First-principles data

1. bulk ZnF2 (P42/mnm), etch reaction ZnF2(s) + HNMe2(g) → ZnF(NMe2)(g) + HF(g): r2SCAN+rVV10 overall reaction energy per atom removed 3.42 eV
2. an O vacancy near the interface of amorphous HfO2 on amorphous InGaZn4O7, 2.7 Å into the amorphous InGaZn4O7 from interface 1: TASK (remark: one site in one model; shallow levels aren't counted; includes a wider rearrangement of the stack; a lower structure may be missing) stable charge with the Fermi level at the VBM of amorphous InGaZn4O7 2 e, stable charge with the Fermi level at the CBM of amorphous InGaZn4O7 0.00 e
3. amorphous Al2O3 with 7.2 OH per nm², carrying the product of O-H* + Mo(NMe2)4 → O-Mo(NMe2)3* + HNMe2, reaction Mo(NMe2)3* + H2 → MoH(NMe2)2* + HNMe2, 1.11 nm² cell: rev-vdW-DF2//r2SCAN+rVV10 (remark: not checked against measurements; a spin crossing wasn't calculated; a structure isn't fully relaxed; one patch of a glass that a learned potential made; the path was followed in a higher electronic state; the precursor's own reaction is doubtful; the slab has a lower form) transition-state energy (relative to the separated reactants) 0.60 eV, largest barrier from a minimum on the path itself 0.78 eV
4. amorphous In-Ga-Zn-O (In:Ga:Zn = 4:2:3), In atom (bonded to 6 O; 3.67 Å from the defect) at an O vacancy holding one H (charge -1; as H on metal; the missing O was bonded to 2 In and 1 Zn; nearest metals In at 1.7 Å, In at 2.1 Å, Zn at 2.1 Å, In at 3.4 Å and In at 3.5 Å): HSE06 on r2SCAN geometries (remark: such values missed their lab check, which had only other elements; a learned potential made the glass; metals trap two of the electrons, and in HSE06 such forms are almost never as stable as charge +1; the sign means little, as η is near 1) quadrupole coupling C_Q of ¹¹⁵In 96 MHz